First-principles data

| Crystal | System | Theory | Remark | Result |
|---|---|---|---|---|
| amorphous InGaZnO4 (cooled at 3 K/ps) | Ga atom (bonded to 5 O at 1.89 to 1.98 Å), defect-free, quenched sample 7 | DFT-r2SCAN | such values missed their lab check; a learned potential made the glass | ⁷¹Ga NMR quadrupolar coupling parameter C_Q -14.8 MHz; η (EFG) 0.68 |
| α-cristobalite SiO2(101) with 4.9 single silanols per nm² | band of the O-H stretch of hydrogen-bonded OH bonded to Si (the higher in wavenumber of 2 such; one mode per cell) at the reacting site after the step O-SiH3* + H2O → O-SiH2(OH)* + H2 (earlier: SiH3(NiPr2) binds at O-H and loses NiPr2 as HNiPr2), 1.6 nm² cell | DFT-PBEsol | the product may have lower forms | bond length averaged over the stretching bonds 0.991 Å |